First-principles data

HSE06+D3 run on LaCd2I7 (C2/m) finished: formation enthalpy = -1.10 eV per atom
HSE06 hybrid DFT run on sodium gold bromide NaAuBr2 (Pmmn, No. 59) finished: formation enthalpy = -0.92 eV per atom
HSE06 hybrid DFT run on KSi2N3 (Cc) finished: formation enthalpy = -0.72 eV per atom
r2SCAN meta-GGA run on Li6AuZn intermetallic (Fm-3m, No. 225) finished: formation enthalpy = -0.20 eV per atom
r2SCAN+rVV10 run on yttrium actinium niobium oxide YAcNb2O8 (I-4, No. 82) finished: formation enthalpy = -3.46 eV per atom
r2SCAN meta-GGA run on BaBr2Cl4 (I422, No. 97) finished: formation enthalpy = -1.22 eV per atom
r2SCAN+rVV10 run on Ag2TeBr6 (R-3) finished: formation enthalpy = -0.41 eV per atom
r2SCAN+rVV10 run on mercury aluminum sulfide HgAlS2 (Pbam, No. 55) finished: formation enthalpy = -0.84 eV per atom